Simulation summary

[PBEsol] Si: silicon with 2 Na and 1 H added, and 1 Si removed, in charge state −1, structure 91fd56: E − E_initial = -0.90 eV